Relaxed structures from a DFT study of Mo(C6H6) adsorbed on Mo(110) precovered with 8.0 O per nm²

They can include metastable forms and reference structures, such as a clean host or a free molecule. Learned potentials proposed many of the starting structures, and made any amorphous part.

A slab (C6H6Mo65O9), relaxed in rev-vdW-DF2 with the first 32 atoms held:
86
Lattice="10.9074 0 0 -3.6358 10.2836 0 0 0 25" pbc="T T F"
Mo 0 0 6
Mo 2.727 0 6
Mo 5.454 0 6
Mo 8.181 0 6
Mo -0.909 2.571 6
Mo 1.818 2.571 6
Mo 4.545 2.571 6
Mo 7.272 2.571 6
Mo -1.818 5.142 6
Mo 0.909 5.142 6
Mo 3.636 5.142 6
Mo 6.363 5.142 6
Mo -2.727 7.713 6
Mo 0 7.713 6
Mo 2.727 7.713 6
Mo 5.454 7.713 6
Mo 0.909 1.285 8.226
Mo 3.636 1.285 8.226
Mo 6.363 1.285 8.226
Mo 9.089 1.285 8.226
Mo 0 3.856 8.226
Mo 2.727 3.856 8.226
Mo 5.454 3.856 8.226
Mo 8.181 3.856 8.226
Mo -0.909 6.427 8.226
Mo 1.818 6.427 8.226
Mo 4.545 6.427 8.226
Mo 7.272 6.427 8.226
Mo -1.818 8.998 8.226
Mo 0.909 8.998 8.226
Mo 3.636 8.998 8.226
Mo 6.363 8.998 8.226
Mo 1.825 2.555 10.436
Mo -1.785 5.138 10.449
Mo 5.46 7.703 10.443
Mo -3.626 10.27 10.415
Mo -0.902 10.269 10.441
Mo 4.58 2.545 10.489
Mo 7.318 2.531 10.492
Mo -0.875 2.555 10.472
Mo 0.904 5.148 10.466
Mo 3.647 5.121 10.466
Mo 6.395 5.119 10.505
Mo -2.717 7.706 10.468
Mo -0.004 7.711 10.466
Mo 2.726 7.716 10.478
Mo 1.817 10.258 10.45
Mo 4.559 10.27 10.482
Mo 1.041 1.338 12.64
Mo 3.716 1.354 12.635
Mo 2.868 3.902 12.623
Mo 7.302 6.319 12.635
Mo 3.636 8.847 12.642
Mo 0.187 3.889 12.673
Mo 4.607 6.34 12.707
Mo 1.861 6.407 12.719
Mo -0.893 6.468 12.721
Mo -1.887 9.005 12.657
Mo 0.877 9.012 12.709
Mo 6.377 8.961 12.716
Mo 6.504 1.193 12.814
Mo 9.269 1.16 12.768
Mo 5.677 3.719 12.837
Mo 8.345 3.783 12.757
O 4.963 0.377 13.875
O 4.12 2.945 13.882
O 5.944 5.422 13.903
O 0.427 5.464 13.897
O 3.174 5.455 13.898
O 8.63 5.481 13.877
O 4.96 7.949 13.875
O -0.59 8.11 13.902
O 2.215 8.078 13.885
Mo 7.652 2.382 14.536
C 0.092 2.1 14.746
C 1.502 0.057 14.798
C -3.305 9.471 14.768
C 6.28 10.133 14.79
C 9.778 1.301 14.931
C 1.374 1.475 14.89
H 0.032 3.161 15.038
H -1.184 9.915 15.128
H 2.234 2.072 15.2
H 7.678 8.53 15.322
H 5.484 9.552 15.259
H 9.139 1.609 15.818
